Calculations on Al on Hf's site next to Sn on Hf's site in monoclinic HfO2 (P21/c) (charge -1, atom: Al with 6 O at 1.85 to 2.10 Å, part of the defect) with DFT (r2SCAN) yield a net Bader charge on Al in the ground state of 2.52 e. With harmonic transition-state theory on RPBE//rev-vdW-DF2, we obtain for the bond scission of adsorbed AlH(CH3)2F that gives AlH(CH3)F* and CH3* on the Al-terminated (100) surface of RuAl (remark: an earlier saddle may be higher) a log10(k1/s⁻¹), forward step, T = 200 °C of 7.2, a log10(k1/s⁻¹), forward step, T = 300 °C of 8.2, a log10(k1/s⁻¹), forward step, T = 400 °C of 8.8 and a log10 of the backward rate constant in site⁻¹ s⁻¹ at 300 °C and unit coverages of 5.4. With ωB97M-V/SMD//B3LYP-D4, we obtain for the first transition state in the aqueous cleavage of the Si-O bond of Si(OH)3-OH by HF with acetic acid (3 further explicit waters, etchant at 1 mol/L, its parts already together, associative path; at this point: Si-F forms) a Wiberg bond index (WBI) for the Si-O bond to the departing group of 0.73, a q_IAO(central Si) of 1.92 e, an IAO charge on the leaving O of -0.92 e and a Wiberg index of the developing Si···F bond of 0.21. Calculations on the reaction RuCl2(CO)3(g) + 1/2 N2H4(g) → Ru(s) + 3 CO(g) + 1/2 N2(g) + 2 HCl(g) with CCSD(T) with measured sublimation enthalpies yield an enthalpy change of the reaction at 298 K of 0.43 eV. With RPBE on rescaled PBEsol geometries, we obtain for a suspended 1.25 nm diameter [100]-oriented nanowire of platinum (Pt) (Fm-3m) (32-atom repeat unit) a g(EF), electronic density of states per atom at the Fermi level of 2.61 states/(eV atom). Calculations on the reaction Hf(OiPr)4 → C12H27HfO4* + H* (by C-H scission; Hf(OiPr)4 = tetraisopropoxohafnium) on clean C54-TiSi2(001) (1.57 nm² supercell) with RPBE//r2SCAN+rVV10 (remark: r2SCAN+rVV10 missed its lab check on barriers; includes a rearrangement of the surface; the slab has a lower form) yield a reaction barrier from the adsorbed state of 1.22 eV. With PBEsol ΔSCF on r2SCAN+rVV10 geometries, we obtain for an O atom (in C6H20GeHfN3O3; bonded to H and Ge; donating an H bond to N; one of 2 alike) of the adsorbed product of the step Ge-O-H* + Hf(NMe2)4 → Ge-O-Hf(NMe2)3* + HNMe2 (earlier: GeCl4 binds at O-H and loses Cl as HCl, then H2O replaces the grafted group's Cl with OH, releasing HCl (three times)) on OH-terminated α-cristobalite SiO2(101) bearing 4.9 single Si–OH groups per square nanometer (at a coverage of 0.61/nm²) (remark: its lab check passed, but had no case like this; the product may have lower forms) a binding energy Eb of the oxygen 1s level with respect to the vacuum level of the surface without adsorbates (calibrated to one measured line) of 537.16 eV and an O 1s core-level shift with respect to the substrate line of -0.78 eV. With r2SCAN+rVV10, we obtain for HBr/Si(100)-(2×1) with NH2 and H on opposite ends of each dimer and every NH2 on the same side of the row (molecularly adsorbed at 0.85 per nm²) (remark: at best metastable, as a reacted form is lower in r2SCAN+rVV10) an E_def(surface) of 0.03 eV, an E_def(adsorbate) of 0.01 eV, an interaction energy of the strained adsorbate and surface in the distortion/interaction analysis of -0.31 eV, a nonlocal dispersion contribution to the adsorption energy of -0.11 eV, a zero-point vibrational energy difference upon adsorption of 0.03 eV and a highest adsorbate harmonic frequency of 2315 cm-1. Calculations on the initial uptake of MoCl5 after the inhibitor HCOOH (100 Pa; a layer with a one-molecule gap in each cell wherever it stays) on bare TiN(100) versus amorphous SiO2 with 4.1 OH per nm² (gas-phase precursor at a pressure of 10 Pa) with transition-state theory on optB88-vdW//r2SCAN+rVV10 (no better than guessing on published processes) (remark: r2SCAN+rVV10 missed its lab check on sticking probabilities; first steps on ideal surfaces, not a film's selectivity; one patch of a glass that a learned potential made; the limits are for a further step that takes 1 s or no time; the slab has a lower form; this approach missed its lab check on selectivity; uptake on SiO2 may be too low; uptake on TiN(100) may be too high) yield a lower-bound estimate of the decadic logarithm of the uptake-rate ratio of TiN(100) to SiO2 at 250 °C of 6.8 and a log10(r_TiN(100)/r_SiO2) upper bound (250 °C) of 11.6. Calculations on the reaction RuO4 → RuO3* + O* at a full inhibitor layer of ethanol (bound by EtOH → C2H5O* + ½ H2; 4.7 per nm²), less one molecule per cell, on bare Cu(111) (1.48 nm² cell, gas at 10 Pa) with transition-state theory on rev-vdW-DF2//r2SCAN+rVV10 (remark: not checked against measurements; an unconfirmed saddle; its electronic state is in doubt; the inhibitors move aside, over an unknown barrier; the product can fall back, so it assumes a further step that takes 1 s; with estimated vibrations) yield a common logarithm of the net per-site reaction rate in s⁻¹ at 150 °C, competition from other reactions ignored of -2.6, a common logarithm of the net per-site reaction rate in s⁻¹ at 250 °C, competition from other reactions ignored of -2.0 and a common logarithm of the net per-site reaction rate in s⁻¹ at 350 °C, competition from other reactions ignored of -1.5. Calculations on an O atom (neighbours Ga at 1.92 Å (which has 4 O), In at 2.12 Å (5 O), In at 2.15 Å (5 O); 2.53 Å from the defect) at an O vacancy (charge 0; the missing O was bonded to 3 Ga; nearest metals Ga at 1.5 Å, Ga at 1.7 Å, Ga at 2.5 Å, In at 3.0 Å and Ga at 3.3 Å) in amorphous In-Ga oxide (In:Ga = 1:1) (1 eV broadening, energy scale calibrated to ZnO's measured peak) with r2SCAN with half a core hole (remark: such values missed their lab check; a learned potential made the glass) yield a photon energy at which the O K-edge absorption cross section first reaches 0.25 Mb of 530.80 eV, a centre of gravity of the oxygen K-edge X-ray absorption spectrum over 528–548 eV of 538.48 eV, a location of the 1st of 4 maxima in the O K-edge absorption cross-section of 533.5 eV, an O K-edge absorption peak energy (2nd of 4 peaks) of 535.5 eV, an energy of the 3rd of 4 absorption maxima at the oxygen K edge of 538.0 eV and an energy position of peak 4 of 4 in the O K-edge X-ray absorption near-edge structure of 542.8 eV. With DFT (r2SCAN), we obtain for O at the Σ7 (321)[-111] symmetric tilt grain boundary in fcc Rh (most stable site, one solute atom per 0.81 nm²) a minimum O-Rh distance from the solute of 2.03 Å, a Bader partial charge of the O impurity atom of -0.90 e and an O solute Voronoi volume of 10.4 Å3.